Simulation summary

| Crystal | Case | Method | Remark | Result |
|---|---|---|---|---|
| amorphous gallium zinc oxide with an atomic Ga:Zn ratio of 5:1 | Ga atom (bonded to 4 O; 3.96 Å from the defect) at an O vacancy with one H 2.2 Å away (charge -1; as H on metal; the missing O was bonded to 2 Ga and 1 Zn; the metals nearest to the vacant site are Ga at 1.4 Å, Ga at 1.6 Å, Zn at 2.4 Å, Ga at 2.7 Å and Zn at 3.1 Å) | HSE06 on r2SCAN geometries | such values missed their lab check; a learned potential made the glass; metals trap two of the electrons | C_Q(⁷¹Ga) -25.5 MHz |
| amorphous Ga2O3 | Ga atom (bonded to 4 O; 3.28 Å from the defect) at interstitial H (charge -1; as H on metal; nearest metals Ga at 1.6 Å, Ga at 1.8 Å, Ga at 2.8 Å, Ga at 2.9 Å and Ga at 3.0 Å) | HSE06 on r2SCAN geometries | such values missed their lab check; a learned potential made the glass; usually not the lowest form at this charge | C_Q(⁷¹Ga) -14.9 MHz |
| amorphous gallium zinc oxide with an atomic Ga:Zn ratio of 2:1 | Ga atom (bonded to 4 O at 1.84 to 1.90 Å), defect-free, quenched sample 8 | DFT-r2SCAN | such values missed their lab check; a learned potential made the glass | C_Q(⁷¹Ga) 19.4 MHz; electric field gradient asymmetry parameter 0.25 |
| amorphous Ga-Zn oxide (Ga:Zn = 1:1) | Ga atom (bonded to 4 O; to 5 O without the defect; 2.09 Å from the defect) at an O vacancy (charge +2; the missing O was bonded to 2 Ga and 1 Zn; nearest metals Ga at 2.0 Å, Ga at 2.1 Å, Zn at 2.1 Å, Ga at 2.2 Å and Ga at 3.2 Å) | LAK on r2SCAN geometries | such values missed their lab check; a learned potential made the glass; includes a lasting rearrangement of the glass | C_Q(⁷¹Ga) -16.7 MHz |